Within PBEsol on HSE06 geometries, a Zn_Al center in wurtzite AlN in P6₃mc (charge 0, spin 1/2, about C3v symmetry, nucleus: Al with 4 N at 1.85 to 1.91 Å, 3.76 Å from the atom with the most spin, mean of 6 alike) is found to have a ²⁷Al quadrupolar coupling constant of -3.13 MHz and a Voronoi spin population of the atom of 0.000 electrons. An In atom (bonded to 6 O; 3.88 Å from the defect) at an O vacancy (charge +2; the missing O was bonded to 4 In; nearest metals In at 2.2 Å, In at 2.6 Å, In at 2.7 Å, In at 3.1 Å and In at 3.6 Å) in amorphous In-Ga-Zn-O (In:Ga:Zn = 3:1:1) was studied in DFT-r2SCAN (remark: such values missed their lab check, which had only other elements; a learned potential made the glass), where its indium-115 quadrupolar coupling C_Q equals 168 MHz and its EFG asymmetry parameter η equals 0.88. Within LAK on r2SCAN geometries, an O atom (neighbours Ga at 1.79 Å (which has 4 O), Zn at 1.94 Å (4 O), Ga at 2.00 Å (4 O); 2.64 Å from the defect) at interstitial H (charge -1; as H on metal; nearest metals Ga at 1.6 Å, Ga at 2.7 Å, Zn at 2.7 Å, Zn at 3.0 Å and Zn at 3.3 Å) in amorphous In-Ga-Zn-O (In:Ga:Zn = 1:2:1) (remark: such values missed their lab check; a learned potential made the glass; usually not the lowest form at this charge) is found to have a ¹⁷O quadrupolar coupling constant C_Q of 5.00 MHz and an EFG asymmetry parameter η of 0.73. The (N_O + Ga_Al) complex in alpha-Al₂O₃ (charge +2, spin 1/2, about C1 symmetry, nucleus: O with 1 N at 1.44 Å and 3 Al at 1.87 to 2.15 Å, 1.44 Å from the atom with the most spin) was studied in r2SCAN on HSE06 geometries (remark: in a test radical the isotropic part was over 25% off the all-electron value), where its isotropic hyperfine interaction with the oxygen-17 nucleus equals -13.9 MHz and its anisotropic ¹⁷O hyperfine coupling constant b (A∥ = a + 2b) equals -13.5 MHz.